- Nb3Ni2Si (space group Fd-3m): r2SCAN volume per atom 14.4 A^3/atom
- Y5Ag2Sb (space group I4/mcm), neutral Sb vacancy, Sb-rich: r2SCAN+rVV10 defect formation enthalpy ΔH_f 4.46 eV
- MgN5Ti4 (space group I4/m): r2SCAN net magnetization 0.00 μ_B/atom
- CaO32SSc7V7 (space group Cm), (010) surface plane: r2SCAN surface energy per unit area 0.60 J m-2
- ZnTa4S8 (space group P63/mmc): r2SCAN density ρ 7.22 g/cm3, energy above the lowest-energy combination of other phases 6 meV per atom, energy of cohesion 5.57 eV atom⁻¹, density of states at the Fermi level 0.26 per eV per atom
- La5Nd3O12 (space group I213), (100) surface plane: r2SCAN surface energy per unit area 1.62 J m-2
- KPt2Sn (space group Pmmn), (001) surface: r2SCAN surface energy per unit area 0.25 J m-2
- Ni2YZr (space group P21/m): r2SCAN B_0 106 GPa
- KO2Th2 (space group I4/mmm): r2SCAN B_0 23 GPa
- Zr4Pb3C2 (space group P-6m2): r2SCAN shear modulus G 58 GPa, Young's modulus 143 GPa
- Ni2MnGa (space group I4/mmm), (100) surface: r2SCAN work function 4.55 eV
- 2H delafossite CuO2Y: r2SCAN, over all directions CBM effective mass 0.84 m_e
- Fe5Mn2N6O2 (space group R3m): r2SCAN shear modulus G 51 GPa, Young's modulus 132 GPa
- Cs2IPrTe2 (space group P-3m1), (01-12) surface plane, against: GaAs: HSE06, as a correction to r2SCAN (remark: 4f levels left out) HSE06 ionization potential 4.73 eV, HSE06 electron affinity 2.45 eV
- C2Hf3S2 (space group R-3m): r2SCAN density ρ 9.08 g/cm3, energy above the lowest-energy combination of other phases 95 meV per atom, energy of cohesion 7.05 eV atom⁻¹, density of states at the Fermi level 0.15 per eV per atom
- LaSc18Hf5N24 (space group I4/mmm): r2SCAN calculated band gap 0.00 eV
- Mn8CoNiPt6 (space group Cmmm): r2SCAN shear modulus G 93 GPa, Young's modulus 235 GPa
- Bi18GdSb5Se36 (space group Pm): r2SCAN+rVV10 (remark: the magnetic order is undecided) net magnetization 0.12 μ_B/atom
- BeS20Zn20 (space group P1): DD-r2SCANH with spin-orbit coupling calculated band gap 3.35 eV
- AuLa2 (space group Pnma): r2SCAN volume per atom 30.7 A^3/atom
- B2KTa8Te8 (space group Cm): r2SCAN B_0 22 GPa
- Ac3Fe2Ga2LaO12 (space group R32), ion: O, by: vacancy, directions: 1: a search for hops corrected in HSE06 (with a learned potential, which alone relaxed some or all structures) (remark: here with no correction for the supercell's size) O vacancy migration barrier along the lowest-energy path (HSE06) 0.27 eV
- Al4Cu4IPSe6 (space group F-43m): r2SCAN+rVV10 volume per atom 21.8 A^3/atom
- CoMnPtSn (space group P42/mmc): r2SCAN maximum magnetic moment on an individual atom 3.87 μB, J_s 1.05 T, magnitude of the spin polarisation of the Fermi-level density of states 35 %, energy by which FM order is favored over the best competing order 98 meV per magnetic atom